Crystal	System	Theory	Remark	Result
Ru(acac)3 adsorbed on Ru/Si-terminated CsCl-type RuSi(110)	acac: acetylacetonate	rev-vdW-DF2	-	shortest adsorbate-to-substrate C–Ru bond distance 2.20 Å; shortest adsorbate-to-substrate O–Si bond distance 1.80 Å; shortest adsorbate-to-substrate O–Ru bond distance 2.20 Å; longest carbon-carbon bond length in the adsorbate 1.52 Å; longest intra-adsorbate Ru-O bond length 2.08 Å; longest intra-adsorbate C-O bond length 1.43 Å
CH3 adsorbed on bare RuAl(110)	coverage 1.00 per nm², intact	r2SCAN+rVV10	-	shortest C(adsorbate)-Ru(surface) bond length 2.28 Å; shortest C(adsorbate)-Al(surface) bond length 2.26 Å; largest change in C-H bond length on adsorption 0.047 Å
cyclo-[C(C(C)2)CCC(CH3)(O)CHCH] on Ru(10-11)	-	rev-vdW-DF2	-	shortest adsorbate-to-substrate C–Ru bond distance 1.92 Å; shortest adsorbate-to-substrate O–Ru bond distance 2.06 Å; longest carbon-carbon bond length in the adsorbate 1.54 Å; C–O bond length in the adsorbate 1.46 Å
1,3-dimethylimidazol-2-ylidene adsorbed on bare RuO2(110)	coverage 0.85 per nm², intact	r2SCAN+rVV10	the slab's magnetism is unchecked; the slab's magnetism is probably much exaggerated	shortest C(adsorbate)-Ru(surface) bond length 2.09 Å; largest change in C-N bond length on adsorption 0.012 Å; largest change in C-H bond length on adsorption 0.012 Å